face-centered cubic K was studied in DFT-LDA, where its density of states within about 0.2 eV of the Fermi energy equals 0.731 states/eV per atom, its mean Fermi speed equals 8.073 10⁵ m/s and its ΔE vs. BCC equals 2.24 meV per atom. ScC2 (space group P6/mmm) was studied in GGA-PBEsol, where its bulk modulus B0 equals 260 GPa.